Calculated properties

At the rVV10 level, C32H34N2O2S2 (space group P-1, triclinic) (at 3 GPa) shows a lowest q = 0 optical phonon frequency ν_opt (minus sign if imaginary) of 50.65 cm^-1.
At the DFT-PBEsol level, Al6As5Sb (space group P3m1) shows a cell volume per atom of 23.8 Å³ per atom.
According to DFT-r2SCAN, AlGa6As6Sb (space group R3m, rhombohedral) (-1.5% biaxial strain in the (11-20) plane) (remark: doubtful: the gap is so narrow that the bands may be crossed or inverted) has a computed bandgap of 0.13 eV.
At the DFT (LDA) level, Mo3V4 (space group I4/mmm, tetragonal) shows a computed bandgap of 0.00 eV.
At the PET-OMat-S (machine-learned potential) level, Nb2Co2GeSi (space group Pmc21) shows a G_VRH of 105.6 GPa, an E_Hill of 269.8 GPa, a Hill-averaged Poisson ratio of 0.277, a polycrystalline P-wave velocity of 6.523 km/s, a polycrystalline shear wave velocity of 3.620 km/s and a Debye temperature Θ_D from the average sound velocity of 499.4 K.
At the PET-OMat-S (machine-learned potential) level, V2TiSrO8 (space group P-3m1, trigonal) shows a cell volume per atom of 15.3 Å³ per atom.
At the DFT (LDA) level, Ru4NbGe3 (space group I4/mmm, tetragonal) shows a density of states within about 0.2 eV of the Fermi energy of 0.863 states/eV per atom.
At the SCAN+rVV10 level, Ni7Cu2 (space group P-62m) (remark: doubtful: it includes the strain energy of another functional's geometry) shows a ΔE_f of 0.09 eV/atom.
According to PBEsol+DMFT, Ni9Cd3CN2 (space group P-3m1) has a largest long-lived d-shell local moment in the paramagnetic state of 0.102 μ_B, a largest instantaneous d-electron local moment of 1.014 μ_B and a quasiparticle mass renormalization of 1.440.
According to SevenNet-0 (machine-learned potential), In2Co2Ir2FeMn (space group I222, orthorhombic) has a polycrystalline shear wave velocity of 1.352 km/s and a Debye temperature Θ_D from the average sound velocity of 187.6 K.
According to rVV10, C5H4As2O3Se2 (space group P-1) (at 2 GPa) has a reciprocal of the direction-averaged inverse hole effective mass of 1.290 m_0.
According to r2SCAN+D3(BJ), VPtS4 (space group Cm) (spins parallel) has a cell volume per atom of 18.7 Å³ per atom.
At the DFT-r2SCAN level, Sr2ZrSnO6 (space group P4/mmm) shows a median optical transition energy of 9.196 eV.
According to rev-vdW-DF2, FePTe4 (space group C2/m) has a cell volume per atom of 24.7 Å³ per atom.
In the lab, unstrained Xe (solid) shows a band gap of 9.3 eV (at normal density). At the DSH level, Xe (space group Im-3m, cubic) (+1.2% shear strain between [001] and [110]) shows a computed bandgap of 10.28 eV.
At the DFT-r2SCAN level, NiCoFe5Mn (space group Immm, orthorhombic) (+3% biaxial strain in the (001) plane) shows a density of states within about 0.2 eV of the Fermi energy of 0.612 states/eV per atom, a spin polarization around the Fermi energy of -46.20 % and a largest local magnetic moment (spin contribution) of 2.883 μ_B.